Task: estimate the DD-r2SCAN result for a F(i) center in indium gallium zinc oxide InGaZnO4 (P2/m, No. 10) (with its cations ordered, net spin 3 μB at charge +2 and 2 μB at charge +1, in a metastable form at charge +1) (remark: the same atoms are lower as another defect; from an extrapolated curve; such barriers missed their lab check, and real ones can be far lower).
Answer: classical thermal barrier for electron capture from the 1D configuration-coordinate model, starting charge state +2 0.58 eV, electron capture barrier from Marcus theory (initial charge state +2) 0.86 eV, ΔEb for hole capture, q = +1 (classical, from potential energy curves along the configuration coordinate) 0.06 eV and activation barrier for capture of a hole at charge +1, Marcus model 0.08 eV

Task: estimate the DD-r2SCAN result for a C(i) center in 4H-SiC (P6_3mc, No. 186) (net spin 0 μB at charge +2 and 1 μB at charge +1) (remark: such barriers missed their lab check, and real ones can be far lower).
Answer: electron capture barrier from Marcus theory (initial charge state +2) 1.69 eV, ΔEb for hole capture, q = +1 (classical, from potential energy curves along the configuration coordinate) 0.15 eV and activation barrier for capture of a hole at charge +1, Marcus model 0.14 eV

Task: estimate the RPBE//rev-vdW-DF2 result for Mo(HCl)(NH)Cl3* dissociation to Mo(NH)Cl3* + HCl* on β-Mo2N(001) (Mo/N termination) (remark: this method puts whole depositions too far uphill; the program warned about an electronic state).
Answer: energy of reaction with all species adsorbed separately 0.06 eV

Q: What does HSE06 give for a Ge(Al) center in corundum (Al2O3) (charge -2, spin 1/2, about C3 symmetry, nucleus: Al with 6 O at 1.87 to 2.06 Å, 2.94 Å from the atom with the most spin) (remark: this charge is never the stable one; the isotropic part lacks core polarization)?
A: The a_iso(²⁷Al) is 39.6 MHz and the axial hyperfine coupling constant b of ²⁷Al with A∥ = a + 2b is 5.27 MHz.

Q: What does LAK on r2SCAN geometries give for an In atom (bonded to 6 O; 3.64 Å from the defect) at interstitial H (charge -1; as a hydroxyl; nearest metals Ga at 2.3 Å, In at 2.4 Å, In at 2.6 Å, Zn at 2.7 Å and In at 2.7 Å) in amorphous In-Ga-Zn oxide (In:Ga:Zn = 4:1:1) (remark: such values missed their lab check, which had only other elements; a learned potential made the glass; metals trap two of the electrons, and in HSE06 such forms are almost never as stable as charge +1)?
A: The indium-115 quadrupolar coupling C_Q is 162 MHz.

Q: What does optB88-vdW on rev-vdW-DF2 geometries give for an ordered monolayer of the phosphonic acid C4H11O3P (R-PO(OH)2 → RPO3H* + H*, R = butyl, H* on a surface anion) on pristine Cu2O(111) (remark: this kind of calculation missed its lab check; a non-stoichiometric surface may be more stable; at one density or more, not every molecule is bonded to the surface; at one density or more, protons moved, so the layer isn't quite the equation's product; at one density or more, includes a rearrangement of the surface)?
A: The coverage Γ with the lowest energy per adsorbed molecule (3.23 or 4.84) is 3.23 molecules/nm².

Q: What does rev-vdW-DF2 give for SiHBr adsorbed on Si-terminated C49-TiSi2(021) (axes a < c < b) (remark: some starts fell apart, so it may be short-lived)?
A: The net atoms-in-molecules (AIM) charge of the adsorbate is -0.06 e, the adsorption-induced work function change at a coverage of one adsorbate per 1.36 nm² is 0.03 eV and the highest harmonic wavenumber of the adsorbate is 2108 1/cm.

Task: estimate the r2SCAN+rVV10 result for Hf0.5Zr0.5O2:Ga (Pca2₁, 12.5% cation-site substitution, 3.12% of O sites vacant for charge balance) (stress-free, one quasi-random Hf14Zr14Ga4O62 cell, uniform polarization reversal with oxygen crossing the cation planes, through Pbcm) (remark: not checked against measurements; includes an atom's hop to another site).
Answer: ferroelectric switching barrier 141.9 meV per formula unit, energy of the polarization-reversed state with respect to the starting state, for a fixed dopant arrangement 17.8 meV per formula unit and c-axis spontaneous polarization, half the polarization change on switching 76.2 μC/cm²

Q: What does r2SCAN+rVV10//rev-vdW-DF2 give for the reaction Mo(C6H6)2* + O* → Mo(cyclo[CCHCHCHCHCH])(C6H6)* + OH* on Mo(110) precovered with 4.6 O per nm² (1.75 nm² cell) (remark: the same calculation in rev-vdW-DF2 missed its lab check on clean surfaces' barriers; the clean surface's cell may differ in width)?
A: The ΔETS relative to the clean surface (gas-phase reference for both) is 0.52 eV.

Task: estimate the r2SCAN+rVV10 result for wurtzite Al0.75Sc0.25N with Mg on 8.33% of the cation sites and Si on 8.33% of the cation sites (stress-free, one quasi-random Al28Sc12Si4Mg4N48 cell).
Answer: effective coordination of Mg atoms 4.0, average first-shell bond length of Mg 2.058 Å, effective coordination of N atoms 3.6 and average first-shell bond length of N 1.917 Å

Q: What does HSE06 give for vacancy-assisted diffusion of substitutional zinc on gallium sites in wurtzite GaN (path: the lowest for long-range travel within one plane, charge -4) (remark: the pair may not be bound; a rival form or path lies close; not checked against measurements)?
A: The lowest principal value of the elastic dipole difference, saddle point minus orientation-averaged ground state (positive = expansive) is -12.1 eV, the ΔP2 (ΔP1 ≤ ΔP2 ≤ ΔP3), principal values of the saddle-point elastic dipole minus the orientation-averaged ground-state dipole, positive = expansive is -2.9 eV and the largest eigenvalue of ΔPij = Pij(saddle) − ⟨Pij(ground state)⟩ averaged over orientations (positive for lattice expansion) is 5.4 eV.

Q: What does RPBE give for Ti at the (11-22)[1-100] symmetric tilt grain boundary of hcp Ru (one solute atom per 0.95 nm²) (remark: the same calculation in r2SCAN missed its lab check)?
A: The segregation energy at the most stable site, relative to a substitutional site in bulk Ru (negative = favorable segregation) is -0.28 eV.

Q: What does HSE06 give for interstitial H in HfSiO4 (I41/amd) (charge 0, spin 1/2, about C2 symmetry, nucleus: Hf with 8 O at 2.11 to 2.29 Å, 2.87 Å from the atom with the most spin, mean of 2 alike) (remark: this charge is never the stable one; the isotropic part lacks core polarization)?
A: The ¹⁷⁷Hf isotropic hyperfine parameter a_iso is -3.23 MHz and the axial part (A∥ − A_iso)/2 of the ¹⁷⁷Hf hyperfine tensor is -0.07 MHz.

Task: estimate the B3LYP-D4/C-PCM result for the second transition state in the aqueous cleavage of the Si-O bond of Si(OH)3-OCH3 (a cluster model of deposited SiO2) by HF with H3O⁺ (3 further explicit waters, etchant at 1 mol/L, its parts already together, associative path; at this point: Si-O breaks).
Answer: Si-O bond distance (bond to the leaving group) 2.560 Å and imag. freq. (abs. value) 81 1/cm

Task: estimate the CCSD(T)//ωB97X-D3(BJ) result for the formation of the CHBrI⁺/Cl⁻ ion pair in electron collisions with free CHClBrI molecules (remark: not checked against measurements).
Answer: thermochemical threshold at 0 K 7.49 eV

Q: What does PBE0-D3(BJ)/SMD//B3LYP-D4 give for the reaction in which two HF molecules split the Si–C bond of Si(OH)3–CH3 (a cluster model of a low-dielectric-constant organosilicate) in water (3 further explicit waters, etchant at 1 mol/L, its parts already together, associative path) (remark: this method missed its lab check; the change with temperature is unreliable)?
A: The log10 k (Eyring, per bond, k in s⁻¹, 80 °C, 1 M preassociated etchant) is -13.2.

Q: What does ωB97X-D3(BJ) give for gaseous SF2Br (name: bromodifluorosulfur)?
A: The harmonic frequency 1 of 6 (lowest to highest) is 171 1/cm, the harmonic frequency 2 of 6 (lowest to highest) is 264 1/cm, the harmonic frequency 3 of 6 (lowest to highest) is 279 1/cm, the harmonic frequency 4 of 6 (lowest to highest) is 456 1/cm, the harmonic frequency 5 of 6 (lowest to highest) is 598 1/cm and the harmonic frequency 6 of 6 (lowest to highest) is 676 1/cm.

Task: estimate the r2SCAN+rVV10 result for the reaction O-H* + SiMe3Cl → O-SiMe2Cl* + CH4 (first ligand exchange) on OH-terminated amorphous SiO2 (4.1 OH/nm²) (1.45 nm² cell) (remark: this method missed its lab check on barriers; one patch of a glass that a learned potential made).
Answer: Ea (relative to the adsorbed state) 2.00 eV, saddle-point energy relative to the separated reactants 1.17 eV, reverse reaction barrier relative to the adsorbed product state 3.10 eV and energetic span δE, max(Ej − Ei) with state j after state i, desorption included 2.00 eV

Task: estimate the B3LYP-D4/C-PCM with 12 explicit outer waters result for aqueous [In(C2H4N4)(OH)(H2O)4]²⁺ (octahedral, singlet, ligand bound by 1 ring N, protonated at ring N; ligand, in any protonation state: 3-amino-1,2,4-triazole).
Answer: In–N(ligand ring) bond length (mean) 2.212 Å, average In–O distance to the hydroxo ligands 2.109 Å, average In–Ow bond distance 2.230 Å, no. of H-bonds donated to outer H₂O 8 and no. of H-bonds accepted from outer H₂O 2

Task: estimate the rev-vdW-DF2 result for CH3CH(CH2)NCHCNC(CH2)CH3 adsorbed at the Ni-terminated (100) face of δ-Ni2Si, with axes b < a < c.
Answer: net atoms-in-molecules (AIM) charge of the adsorbate -1.19 e, adsorption-induced work function change at a coverage of one adsorbate per 1.57 nm² -0.68 eV and highest harmonic wavenumber of the adsorbate 3103 1/cm

Q: What does scalar-relativistic r2SCAN give for an isolated pair of neutral Sb and Xe atoms (lowest electronic state found, spin-unrestricted)?
A: The net number of unpaired electrons at 3.75 Å is 3 and the net number of unpaired electrons at 4 Å is 3.

Q: What does r2SCAN give for C at the Σ9 (221)[1-10] symmetric tilt grain boundary in fcc Rh (one solute atom per 0.87 nm²) (remark: only its sign was checked against measurements; the host has moments that may be an artifact)?
A: The Rice-Wang change in work of separation per solute atom, solute at its most stable site on either fracture surface (negative if embrittling) is -0.31 eV and the solute-induced change in work of separation, with the solute at its most stable site on either fracture surface is -0.06 J/m².

Q: What does r2SCAN-D4//ωB97X-D3(BJ) give for the gas-phase dissociative electron attachment e⁻ + Ru(allyl)2(CO)2 → Ru(allyl)2(CO)⁻ + CO (remark: not checked against measurements)?
A: The thermochemical threshold at 0 K is 0.85 eV.

Task: estimate the rev-vdW-DF2 with spin-orbit coupling result for 3L-WS2 in the AbA-BcB-CbC configuration (sites lettered from the bottom, anions in capitals) (remark: not checked against measurements).
Answer: calculated bandgap energy 1.10 eV